Calculated properties

[vdW-DF] Hf3TiN4 (space group Pmm2), -2.25% uniaxial strain along [001]: calculated band gap = 0.0 eV
[r2SCAN+D3(BJ)] monoclinic TaPt2Te6 (space group #12): volume = 27 Å³ per atom
[DFT (PBEsol)] monoclinic Mn2Ni4ZnGe (space group #12), uniaxial [001] strain of +2.4%: lattice constant a = 7.591 Å, lattice constant b = 3.727 Å, lattice constant c = 7.588 Å, density = 8.627 g/cm³, mean distance to the nearest neighbour = 2.471 Å, shortest distance from Mn to its first shell of neighbours = 2.465 Å
[DFT (r2SCAN)] alpha-NaS (remark: doubtful: it includes the strain energy of another functional's geometry): energy relative to the P63/mmc structure = 1.85 meV/atom
[HSE06@PBE] monoclinic ordered Ge0.5Si0.5O2 (space group #5), ordered, space group C2, 38% unlike pairs: calculated band gap = 5.8 eV
[DFT (PBE)] cubic Ba2FeTaO6 (space group #225) (remark: doubtful: the gap is so narrow that the bands may be inverted): mean electron mass = 0.73 electron masses
[vdW-DF2] BaSrTiRuO6 (space group P4mm), -2.25% biaxial strain in the (110) plane (remark: doubtful): spin polarisation near the Fermi level = 10.18 %, largest spin moment on one atom = 0.309 μB
[PBE+D3(BJ)] zinc-blende AlAs (space group F-43m), +1.5% biaxial strain in the (001) plane: calculated smallest direct gap = 1.799 eV [observed: unstrained AlAs (zincblende, F-43m): smallest direct gap = 3.14 eV (300 K, transmission)]